{"compound": "amorphous 68.4HfO2·31.6Al2O3", "method": "r2SCAN with HSE06's shift", "remark": "a learned potential made the glass", "theoretical Tauc-plot optical bandgap [eV]": 5.87, "n(633 nm)": 1.926}
{"compound": "a-B20Y12.8Al7.2O60", "method": "r2SCAN with HSE06's shift", "remark": "a learned potential made the glass", "theoretical Tauc-plot optical bandgap [eV]": 6.57, "n(633 nm)": 1.724}
{"compound": "amorphous B59Al35Y6 oxynitride with 30% N", "method": "r2SCAN with HSE06's shift", "remark": "a learned potential made the glass", "theoretical Tauc-plot optical bandgap [eV]": 4.99, "n(633 nm)": 1.733}
{"compound": "amorphous titania", "method": "r2SCAN with HSE06's shift", "remark": "a learned potential made the glass", "theoretical Tauc-plot optical bandgap [eV]": 3.94, "n(633 nm)": 2.464}
{"compound": "amorphous germanium-antimony-tellurium-sulfur (15 at.% Ge, 22 at.% Sb, 13 at.% Te and 50 at.% S)", "method": "r2SCAN with HSE06's shift", "remark": "a learned potential made the glass; this method failed a lab check: Tauc gap, between like materials", "theoretical Tauc-plot optical bandgap [eV]": 1.47}
{"compound": "a-Si23.8Y8.4B6.1O46.3N15.4", "method": "r2SCAN with HSE06's shift", "remark": "a learned potential made the glass", "theoretical Tauc-plot optical bandgap [eV]": 4.94, "n(633 nm)": 1.757}
{"compound": "a-Zn26.9W8In2.8Sn2.4O59.9", "method": "r2SCAN with HSE06's shift", "remark": "a learned potential made the glass", "theoretical Tauc-plot optical bandgap [eV]": 3.53, "n(633 nm)": 2.014}
{"compound": "a-Zr26.9Nb5.5O67.6", "method": "r2SCAN with HSE06's shift", "remark": "a learned potential made the glass", "theoretical Tauc-plot optical bandgap [eV]": 4.38, "n(633 nm)": 2.210}
{"compound": "amorphous silicon-antimony-selenium (25 at.% Si, 15 at.% Sb and 60 at.% Se)", "method": "r2SCAN with HSE06's shift", "remark": "a learned potential made the glass; this method failed a lab check: Tauc gap, between like materials", "theoretical Tauc-plot optical bandgap [eV]": 1.79}
{"compound": "amorphous germanium-arsenic-antimony-selenium (15 at.% Ge, 5 at.% As, 30 at.% Sb and 50 at.% Se)", "method": "r2SCAN with HSE06's shift", "remark": "a learned potential made the glass; this method failed a lab check: Tauc gap, between like materials", "theoretical Tauc-plot optical bandgap [eV]": 1.05}
{"compound": "amorphous La75Zr20Hf5 oxide", "method": "r2SCAN with HSE06's shift", "remark": "a learned potential made the glass", "theoretical Tauc-plot optical bandgap [eV]": 5.08, "n(633 nm)": 2.092}
{"compound": "amorphous Ge15S50Te35", "method": "r2SCAN with HSE06's shift", "remark": "a learned potential made the glass; this method failed a lab check: Tauc gap, between like materials", "theoretical Tauc-plot optical bandgap [eV]": 0.971}
{"compound": "a-Nb19.9Bi12.2O67.9", "method": "r2SCAN with HSE06's shift", "remark": "a learned potential made the glass", "theoretical Tauc-plot optical bandgap [eV]": 3.80, "n(633 nm)": 2.281}
{"compound": "a-Si18.2B13.3P3.5O65", "method": "r2SCAN with HSE06's shift", "remark": "a learned potential made the glass", "theoretical Tauc-plot optical bandgap [eV]": 7.95, "n(633 nm)": 1.458}
{"compound": "a-Si34.5Al2.2O45.6N17.7", "method": "r2SCAN with HSE06's shift", "remark": "a learned potential made the glass", "theoretical Tauc-plot optical bandgap [eV]": 5.88, "n(633 nm)": 1.622}
{"compound": "a-Ti23.1Pb15.4O61.5", "method": "r2SCAN with HSE06's shift", "remark": "a learned potential made the glass", "theoretical Tauc-plot optical bandgap [eV]": 3.62, "n(633 nm)": 2.356}